Computed values

PET-OMat-S+D3(BJ) (machine-learned potential) predicts that CdGePSb in I212121 has a lowest zone-center optical phonon frequency (negative if imaginary) of 35.45 cm⁻¹.
PET-OMat-S (machine-learned potential) gives Mn2Sc3Mg in P4/mmm (constrained to the MgSc3Ru2 lattice) a lowest zone-center optical phonon frequency (negative if imaginary) of 87.46 cm⁻¹.